| crystal | symmetry | functional | result |
|---|---|---|---|
| ordered AuSeBr0.75Cl0.25 | P1 | DD-PBE0 | theoretical minimum direct energy gap 1.287 eV |
| tetrapalladium sulfide (Pd4S) | P-421c | PBEsol | lowest zone-center optical phonon frequency (negative if imaginary) 63.43 1/cm |
| CoMn2MoO6 | R3 | PBEsol | magnetization M 0.50 μB/atom |
| Ba3Cd2Sb4 | C2/m | PET-OMat-S (machine-learned potential) | highest zone-center phonon frequency of the computed cell 163.4 1/cm |
| Pd3Pt2AuIn6 | Immm | r2SCAN | B0 132 GPa |
| OS2Sr3 | P-3m1 | WC | harmonic mean of the directional hole effective masses 0.584 m_0 |
| AuC4N3 | Ima2 | PET-OMat-S+D3(BJ) (machine-learned potential) | formation energy per atom 0.53 eV/atom |
| AlF8In2Y | P-1 | PBEsol | formation energy per atom -3.08 eV/atom |